We ran transition-state theory on r2SCAN+rVV10 on the reaction MoOF5* + H2 → MoHOF4* + HF on amorphous TiO2 with 4.1 OH per nm², carrying the product of O-H* + MoF6 → O-MoF5* + HF (with that O pulled off the surface in the product's settled form) (1.46 nm² supercell, gas pressure 10 Pa) (remark: not checked against measurements; one patch of a glass that a learned potential made; the adsorbed and transition states count from slightly different forms of the surface; the precursor's own reaction is doubtful; the reference surface relaxed to a lower form; the surface rearranged as it relaxed) and found that its Arrhenius activation energy of the reaction from the adsorbed state at 250 °C is 1.54 eV, its log10 of the prefactor of the reaction from the adsorbed state in s⁻¹ at 250 °C is 9.3 and its base-10 logarithm of the unimolecular rate constant from the adsorbed state in s⁻¹ at 250 °C is -5.6.
We ran transition-state theory on rev-vdW-DF2//r2SCAN+rVV10 on the reaction O-H* + HfCp2Me2 → O-Hf(C5H5)2Me* + CH4 (HfCp2Me2 = bis(cyclopentadienyl)dimethylhafnium) at a full inhibitor layer of bis(dimethylamino)dimethylsilane (bound by SiMe2(NMe2)2 + H* → SiC4H12N* + C2H7N; 2.1 per nm²), less one molecule per cell, on amorphous SiO2 with 4.1 OH per nm² (1.45 nm² cell, gas at 10 Pa) (remark: not checked against measurements; one patch of a glass that a learned potential made; the reference layer relaxed to a lower form; the slab has a lower form; with estimated vibrations) and found that its Arrhenius activation energy of the reaction from the adsorbed state at 250 °C is 0.77 eV, its base-10 logarithm of the unimolecular rate constant from the adsorbed state in s⁻¹ at 250 °C is 4.9, its log10 of the back-reaction rate constant in s⁻¹ at 250 °C is -9.1, its log10[k_des(product) (s⁻¹)] at 250 °C is 12.8 and its log10 of the reactive uptake coefficient at 250 °C is -7.0.
When the reaction HfCl4 → HfCl3* + Cl* at a full inhibitor layer of (dimethylamino)trimethylsilane (bound by SiMe3(NMe2) + H* → SiC3H9* + C2H7N; 2.8 per nm²) on Cu₂O(100) with 5.6 bridging OH/nm² (model of native copper oxide) (1.43 nm² supercell, gas pressure 10 Pa) is calculated with transition-state theory on r2SCAN+rVV10 (remark: not checked against measurements; with estimated vibrations), the Arrhenius activation energy of the reaction from the adsorbed state at 250 °C is 0.86 eV, the log10 of the prefactor of the reaction from the adsorbed state in s⁻¹ at 250 °C is 11.0, the base-10 logarithm of the unimolecular rate constant from the adsorbed state in s⁻¹ at 250 °C is 2.7 and the log10 of the reactive uptake coefficient at 250 °C is -11.5.
We ran transition-state theory on HSE06-D3(BJ)//r2SCAN+rVV10 on the reaction O-H* + Ru(tmm)(CO)3 → O-Ru(CO)3(tmm·H)* (Ru(tmm)(CO)3 = tricarbonyl(trimethylenemethane)ruthenium) at a full inhibitor layer of acetylacetone (enol) (bound by Hacac + OH* → C5H7O2* + H2O; 3.6 per nm²), less one molecule per cell, on amorphous Al2O3 with 7.2 OH per nm² (1.11 nm² cell, gas at 10 Pa) (remark: not checked against measurements; an unconfirmed saddle; one patch of a glass that a learned potential made; the slab has a lower form; with estimated vibrations) and found that its Arrhenius activation energy of the reaction from the adsorbed state at 250 °C is 1.91 eV, its base-10 logarithm of the unimolecular rate constant from the adsorbed state in s⁻¹ at 250 °C is -6.4, its log10 of the back-reaction rate constant in s⁻¹ at 250 °C is 3.7 and its log10 of the forward rate per site in s⁻¹ at 250 °C, ignoring the reverse reaction is -16.4.
When the reaction Hf(NMe2)4 → C8H23HfN4* + H* (by C-H scission; Hf(NMe2)4 = tetrakis(dimethylamido)hafnium) at a full inhibitor layer of diethyl sulfide (bound by Et2S → C2H5S* + C2H5*; 2.7 per nm²) on clean W(110) surface (1.48 nm² supercell, gas pressure 10 Pa) is calculated with transition-state theory on r2SCAN+rVV10 (remark: not checked against measurements; the inhibitors move aside, over an unknown barrier; with estimated vibrations), the Arrhenius activation energy of the reaction from the adsorbed state at 250 °C is 1.25 eV, the log10 of the prefactor of the reaction from the adsorbed state in s⁻¹ at 250 °C is 8.5, the base-10 logarithm of the unimolecular rate constant from the adsorbed state in s⁻¹ at 250 °C is -3.5, the log10 of the back-reaction rate constant in s⁻¹ at 250 °C is 4.7 and the log10 of the reactive uptake coefficient at 250 °C is -16.3.
We ran transition-state theory on optB88-vdW//r2SCAN+rVV10 on the reaction [C2H5O]* + Hf(NMe2)4 → NMe2* + [C2H5O]Hf(NMe2)3 (Hf(NMe2)4 = tetrakis(dimethylamido)hafnium) at a full inhibitor layer of ethanol (bound by EtOH + OH* → C2H5O* + H2O; 5.9 per nm²) on a-HfO₂ with a surface OH coverage of 6.7 per nm² (1.19 nm² supercell, gas pressure 10 Pa) (remark: not checked against measurements; from a constrained structure, not a true saddle; one patch of a glass that a learned potential made; with estimated vibrations) and found that its Arrhenius activation energy of the reaction from the adsorbed state at 250 °C is 2.67 eV, its base-10 logarithm of the unimolecular rate constant from the adsorbed state in s⁻¹ at 250 °C is -18.2, its log10 of the back-reaction rate constant in s⁻¹ at 250 °C is -6.4 and its log10 of the reactive uptake coefficient at 250 °C is -27.9.
When the reaction AlMe2(OiPr) → AlMe(OiPr)* + Me* (AlMe2(OiPr) = isopropoxodimethylaluminium) at a full inhibitor layer of acetylacetone (enol) (bound by Hacac → C5H7O2* + ½ H2; 2.5 per nm²), less one molecule per cell, on clean Ru(0001) surface (1.57 nm² supercell, gas pressure 10 Pa) is calculated with transition-state theory on rev-vdW-DF2//r2SCAN+rVV10 (remark: not checked against measurements; with estimated vibrations), the Arrhenius activation energy of the reaction from the adsorbed state at 250 °C is 0.22 eV, the base-10 logarithm of the unimolecular rate constant from the adsorbed state in s⁻¹ at 250 °C is 10.9 and the log10 of the reactive uptake coefficient at 250 °C is 0.0.
When the reaction O-H* + Ru(EtCp)(NC4H4) → O-Ru(EtCp)* + pyrrole (Ru(EtCp)(NC4H4) = (ethylcyclopentadienyl)(pyrrolyl)ruthenium) on β-Si₃N₄(0001) with 6.0 OH/nm² and 6.0 NH/nm² (1.50 nm² supercell, gas pressure 10 Pa) is calculated with transition-state theory on rev-vdW-DF2//r2SCAN+rVV10 (remark: this method missed its lab check on sticking probabilities; the slab has a lower form), the Arrhenius activation energy of the reaction from the adsorbed state at 250 °C is 1.13 eV, the base-10 logarithm of the unimolecular rate constant from the adsorbed state in s⁻¹ at 250 °C is 2.3, the log10 of the back-reaction rate constant in s⁻¹ at 250 °C is 10.3 and the log10 of the reactive uptake coefficient at 250 °C is -8.9.
We ran transition-state theory on rev-vdW-DF2//r2SCAN+rVV10 on the reaction Mo(NMe2)4 → Mo(NMe2)3* + NMe2* (Mo(NMe2)4 = tetrakis(dimethylamido)molybdenum) at a full inhibitor layer of acetic acid (bound by AcOH → C2H3O* + O* + ½ H2; 3.9 per nm²), less one molecule per cell, on clean Mo(110) surface (1.54 nm² supercell, gas pressure 10 Pa) (remark: not checked against measurements; each molecule is taken to wait as the bound ion; its electronic state is in doubt; the adsorbed precursor is ionized, so this holds only at about one per cell; with estimated vibrations) and found that its Arrhenius activation energy of the reaction from the adsorbed state at 250 °C is 0.37 eV, its base-10 logarithm of the unimolecular rate constant from the adsorbed state in s⁻¹ at 250 °C is 5.8 and its log10 of the forward rate per site in s⁻¹ at 250 °C, ignoring the reverse reaction is 3.8.
We ran transition-state theory on rev-vdW-DF2//r2SCAN+rVV10 on the reaction O-H* + Ru(tmm)(CO)3 → O-Ru(CO)3(tmm·H)* (Ru(tmm)(CO)3 = tricarbonyl(trimethylenemethane)ruthenium) at a full inhibitor layer of acetylacetone (enol) (bound by Hacac + OH* → C5H7O2* + H2O; 3.0 per nm²) on hydroxylated monoclinic ZrO2(-111), with 4.5 bridging OH per nm² (1.33 nm² cell, gas at 10 Pa) (remark: not checked against measurements; from a constrained structure, not a true saddle; with estimated vibrations) and found that its Arrhenius activation energy of the reaction from the adsorbed state at 250 °C is 3.55 eV, its base-10 logarithm of the unimolecular rate constant from the adsorbed state in s⁻¹ at 250 °C is -20.9 and its log10 of the reactive uptake coefficient at 250 °C is -35.5.
We ran transition-state theory on r2SCAN+rVV10 on the reaction [C4H12NSi]* + Hf(NMe2)4 → NMe2* + [C4H12NSi]Hf(NMe2)3* (Hf(NMe2)4 = tetrakis(dimethylamido)hafnium) at a full inhibitor layer of bis(dimethylamino)dimethylsilane (bound by SiMe2(NMe2)2 → SiC4H12N* + C2H6N*; 1.1 per nm²) on bare TiN(100) (1.78 nm² cell, gas at 10 Pa) (remark: not checked against measurements; a higher saddle may lie on the way; an unconfirmed saddle; other bonds change too; with estimated vibrations) and found that its Arrhenius activation energy of the reaction from the adsorbed state at 250 °C is 2.52 eV, its log10 of the prefactor of the reaction from the adsorbed state in s⁻¹ at 250 °C is 7.8, its base-10 logarithm of the unimolecular rate constant from the adsorbed state in s⁻¹ at 250 °C is -16.5, its log10 of the back-reaction rate constant in s⁻¹ at 250 °C is 4.4 and its log10 of the forward rate per site in s⁻¹ at 250 °C, ignoring the reverse reaction is -24.3.
We ran transition-state theory on optB88-vdW//r2SCAN+rVV10 on the reaction CoCp2 → C10H9Co* + H* (by C-H scission; CoCp2 = bis(cyclopentadienyl)cobalt) at a full inhibitor layer of aniline (bound by aniline → C6H6N* + ½ H2; 2.0 per nm²) on clean Co(0001) surface (1.47 nm² supercell, gas pressure 10 Pa) (remark: not checked against measurements; an unconfirmed saddle; its electronic state is in doubt; the inhibitors move aside, over an unknown barrier; with estimated vibrations) and found that its Arrhenius activation energy of the reaction from the adsorbed state at 250 °C is 0.93 eV, its base-10 logarithm of the unimolecular rate constant from the adsorbed state in s⁻¹ at 250 °C is 2.2 and its log10 of the back-reaction rate constant in s⁻¹ at 250 °C is -0.3.